formula; symmetry; system; experimental value; theory; result
Tl3BrF2; P21/m; -; -; r2SCAN+rVV10; "effective hole mass along a direction tilted 18° from the normal to the a–b plane 1.1 m_0; hole effective mass along b 1.7 m_0; mh* (18° from a) 2.3 m_0"
C18H16Cl2N4Pd; P-1; -; -; HSE06; calculated bandgap energy 4.08 eV
Ra2ScIrO6; Fm-3m; -; -; r²SCAN; "electric field gradient Vzz at Ra 0.00 ×10²¹ V/m²; electric field gradient Vzz at Sc 0.00 ×10²¹ V/m²; electric field gradient Vzz at Ir 0.00 ×10²¹ V/m²; electric field gradient Vzz at O 8.73 ×10²¹ V/m²; O-site field-gradient asymmetry parameter 0.00; unsigned quadrupole coupling constant (QCC) of O 5.40 MHz"
Tb2Ni3Si5; Ibam; -; -; r²SCAN; "closest Ni–Si contact distance 2.28 Å; closest Tb–Si contact distance 2.86 Å"
BiSnF7; P21/c; 119Sn Mössbauer spectrum; -; r²SCAN; "Sn Mössbauer isomer shift with respect to CaSnO3 or SnO2 -0.33 mm/s; quadrupole splitting ΔEQ of Sn 0.09 mm/s; electric field gradient Vzz at Sn -1.09 ×10²¹ V/m²; Sn-site field-gradient asymmetry parameter 0.57"
thallium strontium osmium oxide (TlSr2OsO6); P1; -; -; r²SCAN; "Curie temperature (Tc) 10 K; T_MFA 24 K; Weiss constant θ 24 K; width of the magnon spectrum 11 meV"
potassium cadmium oxide (K3CdO); Cm; -; -; r2SCAN+rVV10; V/N 32.5 Å^3/atom
sodium iron chloride (NaFeCl3); P21/m; -; -; r2SCAN+U+rVV10; V/N 22.5 Å^3/atom
bismuth scandium fluoride (BiScF6); R-3; -; -; r²SCAN; effective mass of electrons 1.10 m_0
tantalum nickel sulfide (TaNi2S3); P21/m; -; -; r2SCAN+rVV10; calculated band gap with SOC 0.00 eV
ThOs2B2; Fddd; -; -; r²SCAN; "reflectance (λ = 450 nm) 45 %; reflectance (λ = 550 nm) 48 %; reflectance (λ = 633 nm) 53 %; reflectance (λ = 650 nm) 53 %"
Li6CuB4O10; P1; -; -; r2SCAN shifted to the HSE06 gap; "threshold energy for direct absorption of 1 per micrometer 4.70 eV; calculated excess of the optical onset over the energy gap 0.46 eV; threshold energy for direct absorption of 10 per micrometer 5.41 eV; 589 nm absorption coefficient due to k-conserving transitions 0.00 per μm; η_max of an ideal 0.5 μm thick solar cell (direct transitions only) 0.0 %"
CeMgTeO6; P-31c; -; -; HSE06; calculated bandgap energy 3.32 eV
tin sulfide (SnS2); R-3m; -; SnS2 (P-3m1): refractive index 2.85 (in the basal plane), refractive index 2.16 (along c); r2SCAN+rVV10 shifted to the HSE06 gap; "refractive index at 589 nm (E ⊥ c) 2.67; refractive index at 589 nm for light polarized along c 2.43"
In-Ga-Bi compound In2Ga3Bi; C2/m; -; -; r²SCAN; "interband imaginary permittivity ε″ at 3 eV 14; interband imaginary permittivity ε″ at 5 eV 3.3"
PbReO4Cl; Pmn21; -; -; r²SCAN; r²SCAN energy gap without spin-orbit interaction 3.78 eV
Ta-Ni-Al compound Ta2Ni9Al; P4/mmm; -; -; r²SCAN; "unscreened free-electron (Drude) plasma energy 2.17 eV; minimum unscreened plasma energy over polarizations 1.57 eV; lowest bulk plasmon energy 17.95 eV; solar absorptivity of the opaque material 39 %; visible transmittance T_vis at a film thickness of 10 nm 13 %; hyperbolic window width 0.00 eV"
BaAl4Te7; Pc; -; -; HSE06; "calculated minimum direct band gap 2.37 eV; calculated band gap with SOC 2.16 eV; calculated smallest direct gap including spin–orbit coupling (SOC) 2.16 eV"
NaCuPuTeSe2; P21/m; -; -; r2SCAN+rVV10; "mean Bader atomic volume of sodium 10.0 Å³; mean Bader atomic volume of copper 14.7 Å³; mean Bader atomic volume of plutonium 20.3 Å³; mean Bader atomic volume of tellurium 40.5 Å³; mean Bader atomic volume of selenium 34.5 Å³"
CaLaMg2Ge2; P-3m1; -; -; r²SCAN; "electric field gradient Vzz at Ge 2.09 ×10²¹ V/m²; Ge-site field-gradient asymmetry parameter 0.00; unsigned quadrupole coupling constant (QCC) of Ge 9.90 MHz; frequency of the uppermost Ge NQR line 1.65 MHz"
Ca-Ag-Sn compound Ca2Ag2Sn3; Cmcm; -; -; r²SCAN; "calcium 3d density of states at the Fermi energy per eV per calcium atom 0.34; silver 4d density of states at the Fermi energy per eV per silver atom 0.071; tin 5s density of states at the Fermi energy per eV per tin atom 0.025; tin 5p density of states at the Fermi energy per eV per tin atom 0.47"
Mg-In-Sn compound Mg4InSn3; Pmmm; -; -; r²SCAN; "closest Mg–In contact distance 3.15 Å; closest Mg–Sn contact distance 3.15 Å"
Hf5BN4; I4/m; -; -; r²SCAN; "hafnium 5d density of states at the Fermi energy per eV per hafnium atom 0.34; boron 2p density of states at the Fermi energy per eV per boron atom 0.14; nitrogen 2p density of states at the Fermi energy per eV per nitrogen atom 0.089"
HfCrB4; Pbam; -; -; r²SCAN; "(ρλ)_max (worst transport axis) 19.9 ×10⁻¹⁶ Ω m²; transport spin polarisation -5 %"
mercury platinum oxide (Hg2Pt3O8); R-3m; -; -; r2SCAN+SOC; "VB spin splitting 0.00 meV; valence-band linear Rashba/Dresselhaus spin-splitting coefficient 0.00 eV Å; spin splitting ΔCB 0.00 meV; coefficient α of the linear-in-k spin splitting in the conduction band 0.00 eV Å"
iron copper antimonide (FeCuSb); P4/nmm; 121Sb Mössbauer spectroscopy; -; r²SCAN; "δ(Sb) relative to InSb 0.26 mm/s; Sb quadrupole coupling constant 4.34 mm/s; electric field gradient Vzz at Sb -9.91 ×10²¹ V/m²; Sb-site field-gradient asymmetry parameter 0.00"
strontium zirconium antimonide (SrZrSb2); R3m; -; -; r2SCAN+rVV10; "ωp 2.48 eV; rms electron group velocity at EF 5.43 ×10⁵ m/s; product of resistivity and mean free path 45.4 ×10⁻¹⁶ Ω m²; ħω_p,min 2.03 eV; maximum plasma frequency 2.67 eV; resistivity–mean free path product along the best axis 39.9 ×10⁻¹⁶ Ω m²"
Ag5Ni2F12; C2/m; -; -; r2SCAN+U; V/N 13.8 Å^3/atom
Co2SbTe2; P63/mmc; -; -; r2SCAN+rVV10; "interband imaginary permittivity ε″ at 0.5 eV 33; interband imaginary permittivity ε″ at 0.75 eV 44; interband imaginary permittivity ε″ at 1 eV 40; interband imaginary permittivity ε″ at 1.25 eV 26; interband imaginary permittivity ε″ at 1.5 eV 20; interband imaginary permittivity ε″ at 2 eV 14"
Bi2Si2O7; C2/m; -; -; r2SCAN shifted to the HSE06 gap+SOC; "threshold energy for direct absorption of 1 per micrometer 4.20 eV; calculated excess of the optical onset over the energy gap 1.18 eV; threshold energy for direct absorption of 10 per micrometer 4.43 eV; 589 nm absorption coefficient due to k-conserving transitions 0.00 per μm; η_max of an ideal 0.5 μm thick solar cell (direct transitions only) 0.4 %"
Ba-Zn-Al compound Ba3Zn2Al4; C2/m; -; -; r²SCAN; (ρλ)_max (worst transport axis) 58.8 ×10⁻¹⁶ Ω m²
LaCoTeO6; P312; -; -; r2SCAN+U; energy spacing of the two uppermost valence bands 0.08 eV